At the optB88-vdW level, Bi2SeS (space group No. 160) (remark: doubtful: it includes the strain energy of another functional's geometry) shows a ΔE_f of -0.20 eV atom⁻¹.
At the mBEEF level, the potassium gold cobalt oxide K2AuCoO4 (space group No. 6) (remark: doubtful: it includes the strain energy of another functional's geometry) shows a ΔE_f of -1.29 eV atom⁻¹.
At the r²SCAN level, the barium strontium tin telluride BaSrSn2Te4 (space group No. 10) shows a ΔE_f of -1.11 eV atom⁻¹.
According to r2SCAN+rVV10, intermetallic MgZrRu4 (space group No. 216) has a ΔE_f of -0.14 eV atom⁻¹.
At the PET-MAD-S 1.6 (machine-learned potential) level, PtZnSi (space group F-43m) shows a ΔE_f of -0.45 eV atom⁻¹.
According to mBEEF, LaSiGe (space group No. 191) (remark: doubtful: it includes the strain energy of another functional's geometry) has a ΔE_f of -0.59 eV atom⁻¹.
At the MACE-MPA-0 (machine-learned potential) level, intermetallic VRuIr6 (space group No. 123) shows a ΔE_f of -0.23 eV atom⁻¹.
At the r²SCAN level, NbCu3Se3Te (space group No. 160) shows a ΔE_f of -0.55 eV atom⁻¹.
At the WC level, the copper indium aluminum telluride Cu2InAlTe4 (space group No. 82) (remark: doubtful: it includes the strain energy of another functional's geometry) shows a ΔE_f of -0.24 eV atom⁻¹.
At the MS1 level, the scandium tin tantalum oxide ScSn2TaO6 (space group No. 38) shows a ΔE_f of -2.38 eV atom⁻¹.
According to GGA-PBEsol, Na4SiCN4 (space group No. 12) has a ΔE_f of -0.29 eV atom⁻¹.
According to HSE, intermetallic TaNb (space group No. 67) has a ΔE_f of 0.00 eV atom⁻¹.
At the DFT-LDA level, SnHgS2 (space group R-3m) (remark: doubtful: it relaxed to a cell whose proportions differ from the given one's by over 8%) shows a ΔE_f of -0.32 eV atom⁻¹.
At the DFT-LDA level, the yttrium aluminum gallium oxide Y2AlGaO6 (space group No. 14) (remark: doubtful: it includes the strain energy of another functional's geometry) shows a ΔE_f of -3.39 eV atom⁻¹.
At the rVV10 level, the platinum nickel oxide PtNiO4 (space group No. 10) shows a ΔE_f of -0.72 eV atom⁻¹.
At the r2SCAN+SOC level, MAX-phase GaMo2C shows a ΔE_f of -0.15 eV atom⁻¹.
According to r²SCAN, the lutetium titanium oxide Lu2TiO5 (space group No. 15) has a ΔE_f of -3.64 eV atom⁻¹.
At the MS-B86bl level, Hg2ZnCdSe3Te (space group No. 8) (remark: doubtful: it includes the strain energy of another functional's geometry) shows a ΔE_f of -0.33 eV atom⁻¹.
According to PET-OMAD-S (machine-learned potential), Zn2Pb2STe2Se (space group No. 6) has a ΔE_f of -0.38 eV atom⁻¹.
At the r2SCAN+rVV10 level, intermetallic Pt2AuAl (space group No. 123) shows a ΔE_f of -0.57 eV atom⁻¹.
According to r²SCAN, Mg6S5 (space group C2/m) has a ΔE_f of -1.41 eV atom⁻¹.
According to MS-B86bl, RhIr2Mg3 (space group P4/mmm) has a ΔE_f of -0.23 eV atom⁻¹.
At the PBEsol+D3(BJ)-ATM level, CsVF3 (space group Pm-3m) shows a ΔE_f of -2.59 eV atom⁻¹.
At the GGA-PBEsol level, MgCu2SnTe3Se (space group Cm) shows a ΔE_f of -0.31 eV atom⁻¹.
According to mBEEF, FeCaSrBaSe6 (space group No. 216) has a ΔE_f of -1.07 eV atom⁻¹.
At the r²SCAN level, intermetallic ScMgAl (space group No. 74) shows a ΔE_f of -0.24 eV atom⁻¹.
At the r²SCAN level, intermetallic SrCa3Bi6 (space group No. 5) shows a ΔE_f of -0.74 eV atom⁻¹.
At the GGA-PBEsol level, InLiK2Br2Cl4 (space group No. 1) shows a ΔE_f of -1.59 eV atom⁻¹.
At the r2SCAN+rVV10 level, intermetallic TaTiFe4 (space group No. 216) (remark: doubtful) shows a ΔE_f of -0.15 eV atom⁻¹.
At the MACE-MPA-0 (machine-learned potential) level, In2Li2TeSe3 (space group No. 5) shows a ΔE_f of -0.83 eV atom⁻¹.
According to r²SCAN, Lu3C (space group Immm) has a ΔE_f of -0.32 eV atom⁻¹.
At the optPBE-vdW level, Rb2LiZrOF5 (space group I4mm) shows a ΔE_f of -3.35 eV atom⁻¹.